DFT results

Q: What does one-shot HSE06 on r²SCAN+rVV10 orbitals and geometries give for an M-phase (P21/c) Hf0.5Zr0.5O2 (010) film with 6 layers of metal ions and vacuum on both sides (layered Hf/Zr ordering, 1 adsorbed H2O per face, 27 Å² surface cell) (remark: not checked against measurements)?
A: The ΔE vs. bulk m-phase (P21/c) and free H2O at 0 K is 177.4 meV per cation.

Task: estimate the r²SCAN+rVV10 result for a free-standing ZrO2 slab (parent phase: polar orthorhombic Pca21, orientation: (010), cation layers: 2) (polar c axis, coverage of 2 H2O per 27 Å² on each face) (remark: not checked against measurements).
Answer: ΔE vs. bulk m-phase (P21/c) and free H2O at 0 K -44.0 meV per cation and relative energy of the parent bulk polymorph, referenced to bulk monoclinic P21/c 34.8 meV per cation

Q: What does r²SCAN+rVV10 give for an M-phase (P21/c) HfO2 (001) film with 6 layers of metal ions and vacuum on both sides (H2O adsorbed on both faces, 4 per 26 Å² on each) (remark: not checked against measurements)?
A: The ΔE vs. bulk m-phase (P21/c) and free H2O at 0 K is -285.4 meV per cation.